| Formula | Space group | System | Theory | Result |
|---|---|---|---|---|
| Co$_{3}$GeSi$_{2}$ | No. 65 | -2% biaxial strain in the (010) plane | PBEsol | longest distance from Si to its first shell of neighbours 2.842 Å; strain normal to the (010) plane 2.700 % |
| GeSi$_{3}$O$_{8}$ | No. 5 | +1% biaxial strain in the (100) plane | LDA | longest distance from Si to its first shell of neighbours 1.619 Å; strain normal to the (100) plane -0.060 % |
| Ge$_{3}$SiO$_{8}$ | No. 5 | +0.8% biaxial strain in the (010) plane | PBE | longest distance from Si to its first shell of neighbours 1.637 Å; strain normal to the (010) plane -0.364 % |
| Lu$_{2}$Ni$_{3}$Si$_{5}$ | No. 72 | - | PBE | longest distance from Si to its first shell of neighbours 2.547 Å |